Calculated properties

Within r²SCAN+rVV10//rev-vdW-DF2, the bond scission of adsorbed CH₃OH that gives CH₃O* and H* on ruthenium (10-11) (remark: the same calculation in rev-vdW-DF2 missed its lab check) is found to have an activation barrier relative to the adsorbed reactant of 0.53 eV and an apparent activation energy relative to the gas-phase reactant of -0.44 eV.
the bond scission of adsorbed CH₃C(CH₂)CH₃ that gives CH₃C(CH₂)CH₂* and H* on molybdenum (111) was studied in RPBE//rev-vdW-DF2, where its activation barrier relative to the adsorbed reactant equals 0.21 eV and its apparent activation energy relative to the gas-phase reactant equals 0.07 eV.